{"compound": "VAu", "space_group": "P4/mmm", "system": "uniaxial [001] strain of +1.5%", "method": "PBEsol+SOC", "density of states N(E) averaged over approximately EF ± 0.2 eV [states/eV per atom]": 1.234, "mean Fermi speed [10⁵ m/s]": 3.348}
{"compound": "Cu3TaSe4", "space_group": "I-42m", "method": "LDA", "remark": "doubtful: it includes the strain energy of another functional's geometry", "ΔEf [eV atom⁻¹]": -0.15}
{"compound": "ZrV₂N", "space_group": "P4/nmm", "method": "PBEsol", "ΔEf [eV atom⁻¹]": -0.95}
{"compound": "CaGe₂S₃", "space_group": "P3̄m1", "method": "HISS", "B0 [GPa]": 69}
{"compound": "ordered Hf₃Al₀.₅Ga₀.₅N", "space_group": "Amm2", "method": "BEEF-vdW", "density of states N(E) averaged over approximately EF ± 0.2 eV [states/eV per atom]": 0.490}
{"compound": "RuCo2Ni", "space_group": "Cm", "system": "at 16 GPa", "method": "PBEsol", "atomic volume [A^3/atom]": 10.5}
{"compound": "MgZn₅Se₆", "space_group": "P3m1", "system": "fixed MgZn₅S₆ cell", "method": "PBEsol", "average nearest-neighbor distance [Å]": 2.332, "average nearest-neighbor distance at the 4-coordinate Se site [Å]": 2.342}
{"compound": "TlBiCl₆", "space_group": "R3̄m", "method": "PBEsol", "conduction-band effective mass [m₀]": 0.47}
{"compound": "C2CuN2Se2", "space_group": "C2/m", "method": "r2SCAN+D3(BJ)", "minimum first-shell distance around N [Å]": 1.161, "maximum first-shell bond length around nitrogen [Å]": 1.161}
{"compound": "TlCu₂BiCl₆", "space_group": "R3̄", "method": "SevenNet-0 (machine-learned potential)", "B0 [GPa]": 20}
{"compound": "ZnSbP", "space_group": "R3m", "system": "fixed HgSbP cell", "method": "PBEsol", "computed electronic band gap [eV]": 0.00}
{"compound": "Ru₅Pt₄", "space_group": "I4/mmm", "method": "rev-vdW-DF2", "density of states N(E) averaged over approximately EF ± 0.2 eV [states/eV per atom]": 0.917}
{"compound": "NaAlSiSe₄", "space_group": "I4̄", "method": "PBEsol", "ΔEf [eV atom⁻¹]": -0.75}
{"compound": "AuVF6", "space_group": "R-3", "method": "PBEsol", "remark": "without LO-TO splitting", "highest phonon wavenumber at q = 0 (without LO–TO splitting) [cm^-1]": 594}
{"compound": "Co₂Pt₇", "space_group": "P3̄1m", "method": "rMS-RPBEl", "ΔEf [eV atom⁻¹]": -0.12}
{"compound": "Y₂Fe₂O₅", "space_group": "P4₂/m", "method": "r2SCAN", "remark": "doubtful", "lowest optical phonon frequency at Γ (imaginary shown as negative) [cm^-1]": -1653}
{"compound": "BaCdSeTe", "space_group": "R3m", "method": "PBEsol", "ΔEf [eV atom⁻¹]": -1.05}
{"compound": "UBi2", "space_group": "Pnma", "measured": "UBi2 (tetragonal, P4/nmm): density = 12.38 g/cm³", "method": "PBEsol", "calculated density [g/cc]": 12.61, "average nearest-neighbor distance [Å]": 3.152, "a [Å]": 7.634, "cell parameter along the b axis [Å]": 4.321, "unit cell dimension c [Å]": 10.48, "average Bi-site bond length (first coordination sphere) [Å]": 3.266}
{"compound": "Y2SnC", "space_group": "P63/mmc", "method": "SevenNet-l3i5 (machine-learned potential)", "atomic volume [A^3/atom]": 22.2}
{"compound": "ScAgCr₂O₈", "space_group": "I4̄m2", "method": "MACE-MPA-0 (machine-learned potential)", "B0 [GPa]": 88}
{"compound": "γ-manganese monosulfide", "system": "under an applied pressure of 1.5 GPa", "method": "HSE12s", "remark": "not the ground state", "magnetization M [Bohr magnetons per atom]": 2.50}
{"compound": "ZrTaAu₈", "space_group": "Cmmm", "method": "WC", "density of states N(E) averaged over approximately EF ± 0.2 eV [states/eV per atom]": 0.499}
{"compound": "LaCoPb2", "space_group": "Cmcm", "method": "MS2", "remark": "doubtful: it includes the strain energy of another functional's geometry", "ΔEf [eV atom⁻¹]": -0.26}
{"compound": "LaRuSbO₆", "space_group": "P312", "method": "vdW-DF-cx", "atomic volume [A^3/atom]": 14.1}